Calculated properties

r²SCAN gives the (010) facet of MoBaO<sub>4</sub> in C2/m, No. 12 (terminated by 2 O (out of MoO<sub>2</sub>) over Mo (out of MoO<sub>2</sub>) and Ba, from the bulk band edges) an electron affinity of 3.49 eV.

r2SCAN with HSE06 band edges predicts that a vacancy on the Ca sublattice in CuCaAs in P6<sub>3</sub>/mmc, No. 194 (in the growth environment that most promotes this defect) has a formation energy with Fermi level in mid gap of -0.19 eV.

HSE predicts that the complex formed by a Be-on-Ga substitution and a vacancy on the Ga sublattice in GaN (remark: Be_Ga–v_Ga(0) can rearrange into a lower defect; Be_Ga–v_Ga can rearrange into a lower defect; another spin is within 0.1 eV) has a net spin moment (charge 0) of 0 μB.

r2SCAN with HSE06 band edges gives a N-on-O substitution in double perovskite YBa<sub>2</sub>SbO<sub>6</sub> in Fm-3m, No. 225 (in the growth environment that most promotes this defect) a formation energy with Fermi level in mid gap of 2.27 eV.

r²SCAN gives a neutral P vacancy in alpha-RuP4 in P21/c (site 4e at 0.22 0.19 0.75, P-rich) a unrelaxed formation energy of 3.46 eV and a change of net moment of 1 μB.

r²SCAN predicts that the (10-10) facet of CaCu5-type Ni<sub>5</sub>La (terminated by Ni over 2 Ni and, on the other side, terminated by LaNi over Ni) has a mean surface energy of 1.84 J/m² and a mean tensile surface stress averaged over directions of 1.6 N/m.

r²SCAN predicts that α-CaB<sub>2</sub>H<sub>8</sub> in Fddd, No. 70 has a formation energy of -0.41 eV per atom.

r2SCAN with HSE06 band edges gives a Sr self-interstitial in SrTeO<sub>4</sub> in Pbcn, No. 60 (in the growth environment that most promotes this defect) (remark: further charges may be stable) a formation energy with Fermi level at valence band top (charge +2) of -2.77 eV, a formation energy with Fermi level at valence band top (charge +1) of 0.59 eV and a formation energy with Fermi level at valence band top (charge 0) of 3.61 eV.

HSE predicts that the (100) facet of CuEuTeF in P4/nmm, No. 129 (terminated by CuEuTeF over CuEuTeF, from the bulk band edges) has an electron affinity of 1.67 eV.

HSE gives a Si-on-As substitution in Ru<sub>3</sub>Ti<sub>2</sub>As<sub>2</sub> in R3m, No. 160 (Wyck. 3a, frac. coords. 0 0 0.25) a transition level above valence band (0/-1) of 0.00 eV and a transition level below conduction band (0/-1) of 0.89 eV.

r²SCAN predicts that the (100) facet of Ta<sub>4</sub>Ba<sub>3</sub>O<sub>12</sub> in Im-3m, No. 229 (terminated by Ba<sub>3</sub>O<sub>4</sub> over Ta<sub>4</sub>O<sub>8</sub> and, on the other side, terminated by Ta<sub>4</sub>O<sub>8</sub> over Ba<sub>3</sub>O<sub>4</sub>) has a mean surface energy of 1.15 J/m² and a mean tensile surface stress averaged over directions of 2.4 N/m.

HSE predicts that the (130) facet of InNaK<sub>2</sub>Sb<sub>2</sub> in Cmce, No. 64 (terminated by K over Sb, K, NaIn, Sb, K and Sb, from the bulk band edges) has an ionization energy of 3.03 eV.